RbAgZrSe2S (No. 11) / r2SCAN+rVV10 / mean atoms-in-molecules (AIM) charge on Rb 0.81 e / mean atoms-in-molecules (AIM) charge on Ag 0.18 e / mean atoms-in-molecules (AIM) charge on Zr 2.11 e / mean atoms-in-molecules (AIM) charge on Se -0.94 e / mean atoms-in-molecules (AIM) charge on S -1.21 e
lithium barium nitride (Li4BaN2) (No. 141) / r²SCAN / mean atoms-in-molecules (AIM) charge on Li 0.85 e / mean atoms-in-molecules (AIM) charge on Ba 1.22 e / mean atoms-in-molecules (AIM) charge on N -2.30 e
Pd-Pt-Zn compound Pd5PtZn4 (No. 123) / r²SCAN / mean atoms-in-molecules (AIM) charge on Pd -0.35 e / mean atoms-in-molecules (AIM) charge on Pt -0.20 e / mean atoms-in-molecules (AIM) charge on Zn 0.48 e
nickel cobalt selenide (Ni5CoSe8) (No. 216) / r²SCAN / mean atoms-in-molecules (AIM) charge on Ni 0.53 e / mean atoms-in-molecules (AIM) charge on Co 0.62 e / mean atoms-in-molecules (AIM) charge on Se -0.41 e
Zr5Si2Se2 (No. 64) / r²SCAN / mean atoms-in-molecules (AIM) charge on Zr 1.28 e / mean atoms-in-molecules (AIM) charge on Si -1.73 e / mean atoms-in-molecules (AIM) charge on Se -1.48 e
cesium potassium iridium iodide (Cs2KIrI6) (No. 225) / r2SCAN+rVV10 / mean atoms-in-molecules (AIM) charge on Cs 0.85 e / mean atoms-in-molecules (AIM) charge on K 0.80 e / mean atoms-in-molecules (AIM) charge on Ir 0.27 e / mean atoms-in-molecules (AIM) charge on I -0.46 e
BaNiGe3 (I4mm) / r²SCAN / mean atoms-in-molecules (AIM) charge on Ba 1.21 e / mean atoms-in-molecules (AIM) charge on Ni -0.33 e / mean atoms-in-molecules (AIM) charge on Ge -0.29 e
Zr-Ni-Zn compound Zr4NiZn3 (No. 123) / r²SCAN / mean atoms-in-molecules (AIM) charge on Zr 1.16 e / mean atoms-in-molecules (AIM) charge on Ni -1.37 e / mean atoms-in-molecules (AIM) charge on Zn -1.09 e
thallium copper nickel chloride (Tl2CuNiCl6) (No. 139) / r2SCAN+U / mean atoms-in-molecules (AIM) charge on Tl 0.80 e / mean atoms-in-molecules (AIM) charge on Cu 1.01 e / mean atoms-in-molecules (AIM) charge on Ni 1.19 e / mean atoms-in-molecules (AIM) charge on Cl -0.63 e
Rb3TaH8 (C2/c) / r²SCAN / mean atoms-in-molecules (AIM) charge on Rb 0.82 e / mean atoms-in-molecules (AIM) charge on Ta 2.07 e / mean atoms-in-molecules (AIM) charge on H -0.56 e
KTbCr2O8 (P212121) / r²SCAN / mean atoms-in-molecules (AIM) charge on K 0.90 e / mean atoms-in-molecules (AIM) charge on Tb 2.31 e / mean atoms-in-molecules (AIM) charge on Cr 2.20 e / mean atoms-in-molecules (AIM) charge on O -0.95 e
W3BC (No. 63) / r²SCAN / mean atoms-in-molecules (AIM) charge on W 0.93 e / mean atoms-in-molecules (AIM) charge on B -1.08 e / mean atoms-in-molecules (AIM) charge on C -1.72 e
potassium lanthanum bismuth sulfide (K4La3BiS8) (No. 166) / r2SCAN+rVV10 / mean atoms-in-molecules (AIM) charge on K 0.81 e / mean atoms-in-molecules (AIM) charge on La 1.92 e / mean atoms-in-molecules (AIM) charge on Bi 1.38 e / mean atoms-in-molecules (AIM) charge on S -1.30 e
Ba2Au4Ge3As (No. 115) / r²SCAN / mean atoms-in-molecules (AIM) charge on Ba 1.33 e / mean atoms-in-molecules (AIM) charge on Au -0.70 e / mean atoms-in-molecules (AIM) charge on Ge 0.11 e / mean atoms-in-molecules (AIM) charge on As -0.21 e
cobalt(II) hexafluoroantimonate (No. 2) / r2SCAN+U+rVV10 / mean atoms-in-molecules (AIM) charge on Co 1.61 e / mean atoms-in-molecules (AIM) charge on Sb 3.40 e / mean atoms-in-molecules (AIM) charge on F -0.70 e
Mg-Ni-Rh compound Mg2Ni3Rh (No. 194) / r²SCAN / mean atoms-in-molecules (AIM) charge on Mg 1.60 e / mean atoms-in-molecules (AIM) charge on Ni -0.62 e / mean atoms-in-molecules (AIM) charge on Rh -1.34 e
lanthanum rhodium fluoride (LaRhF7) (No. 14) / r²SCAN / mean atoms-in-molecules (AIM) charge on La 2.43 e / mean atoms-in-molecules (AIM) charge on Rh 2.08 e / mean atoms-in-molecules (AIM) charge on F -0.64 e
C16H14N2O10 (No. 2) / r2SCAN+rVV10 / mean atoms-in-molecules (AIM) charge on C 0.47 e / mean atoms-in-molecules (AIM) charge on H 0.42 e / mean atoms-in-molecules (AIM) charge on O -1.24 e / mean atoms-in-molecules (AIM) charge on N -0.50 e
cubic Rb3Bi / r2SCAN+rVV10 / mean atoms-in-molecules (AIM) charge on Rb 0.66 e / mean atoms-in-molecules (AIM) charge on Bi -1.99 e
Ba2La2NiTe2O12 (No. 148) / r2SCAN+U / mean atoms-in-molecules (AIM) charge on Ba 1.63 e / mean atoms-in-molecules (AIM) charge on La 2.20 e / mean atoms-in-molecules (AIM) charge on Ni 1.38 e / mean atoms-in-molecules (AIM) charge on Te 3.39 e / mean atoms-in-molecules (AIM) charge on O -1.32 e
Sr-Mg-Ag compound Sr2Mg3Ag (No. 166) / r²SCAN / mean atoms-in-molecules (AIM) charge on Sr 1.19 e / mean atoms-in-molecules (AIM) charge on Mg -0.13 e / mean atoms-in-molecules (AIM) charge on Ag -1.99 e
CaAl4Si2O10(OH)2 (Cc) / r²SCAN / mean atoms-in-molecules (AIM) charge on Ca 1.69 e / mean atoms-in-molecules (AIM) charge on Al 2.58 e / mean atoms-in-molecules (AIM) charge on H 0.59 e / mean atoms-in-molecules (AIM) charge on Si 3.32 e / mean atoms-in-molecules (AIM) charge on O -1.65 e
Sr-Pd-Pt compound Sr2Pd2Pt (No. 71) / r²SCAN / mean atoms-in-molecules (AIM) charge on Sr 1.35 e / mean atoms-in-molecules (AIM) charge on Pd -0.79 e / mean atoms-in-molecules (AIM) charge on Pt -1.11 e
C2H2N8O3Pb (C2/c) / r2SCAN+rVV10 / mean atoms-in-molecules (AIM) charge on Pb 1.54 e / mean atoms-in-molecules (AIM) charge on C 1.05 e / mean atoms-in-molecules (AIM) charge on O -0.85 e / mean atoms-in-molecules (AIM) charge on N -0.29 e / mean atoms-in-molecules (AIM) charge on H 0.63 e
Zr-Co compound Zr5Co (No. 8) / r²SCAN / mean atoms-in-molecules (AIM) charge on Zr 0.34 e / mean atoms-in-molecules (AIM) charge on Co -1.72 e
C7H6ClN5Zn (No. 14) / r2SCAN+rVV10 / mean atoms-in-molecules (AIM) charge on Zn 1.23 e / mean atoms-in-molecules (AIM) charge on C 0.30 e / mean atoms-in-molecules (AIM) charge on N -0.66 e / mean atoms-in-molecules (AIM) charge on H 0.10 e / mean atoms-in-molecules (AIM) charge on Cl -0.68 e
rubidium thallium plutonium fluoride (RbTlPuF6) (No. 163) / r2SCAN+U / mean atoms-in-molecules (AIM) charge on Rb 0.92 e / mean atoms-in-molecules (AIM) charge on Tl 0.91 e / mean atoms-in-molecules (AIM) charge on Pu 2.72 e / mean atoms-in-molecules (AIM) charge on F -0.76 e
C4H8N2O2S (No. 2) / r2SCAN+rVV10 / mean atoms-in-molecules (AIM) charge on C 0.26 e / mean atoms-in-molecules (AIM) charge on H 0.14 e / mean atoms-in-molecules (AIM) charge on O -0.59 e / mean atoms-in-molecules (AIM) charge on N -0.58 e / mean atoms-in-molecules (AIM) charge on S 0.16 e
Ba-Zn-Ga-Al compound Ba2ZnGa4Al3 (No. 115) / r²SCAN / mean atoms-in-molecules (AIM) charge on Ba 1.17 e / mean atoms-in-molecules (AIM) charge on Zn -0.15 e / mean atoms-in-molecules (AIM) charge on Ga -1.12 e / mean atoms-in-molecules (AIM) charge on Al 0.76 e
Ra3Mo2O6N2 (R-3m) / r²SCAN / mean atoms-in-molecules (AIM) charge on Ra 1.66 e / mean atoms-in-molecules (AIM) charge on Mo 2.43 e / mean atoms-in-molecules (AIM) charge on O -1.22 e / mean atoms-in-molecules (AIM) charge on N -1.26 e
Mg-Cu-Au-In compound Mg2CuAu4In (No. 166) / r²SCAN / mean atoms-in-molecules (AIM) charge on Mg 1.64 e / mean atoms-in-molecules (AIM) charge on Cu 0.28 e / mean atoms-in-molecules (AIM) charge on Au -1.04 e / mean atoms-in-molecules (AIM) charge on In 0.60 e
Y-Zn-Ga compound Y3Zn2Ga4 (No. 12) / r²SCAN / mean atoms-in-molecules (AIM) charge on Y 1.62 e / mean atoms-in-molecules (AIM) charge on Zn -0.57 e / mean atoms-in-molecules (AIM) charge on Ga -0.93 e